* ordered Mg0.5Zn0.5O (R3m, No. 160), +2.4% (0001) biaxial strain: revPBE+D3 strain energy 9.610 meV per atom, direction-averaged in-plane stress σip (positive for tension) 4.997 GPa